DFT results

methylated amorphous SiO2 with 2.8 Si-CH3/nm² and 1.4 OH/nm² (model of SiOCH), dichlorodimethylsilane adsorbed, 1.45 nm² periodic slab model
functional: rev-vdW-DF2//r²SCAN+rVV10
remark: not checked against measurements; one patch of a glass that a learned potential made; the slab may have a lower form
energy of molecular adsorption, with negative values meaning bound: -0.57 eV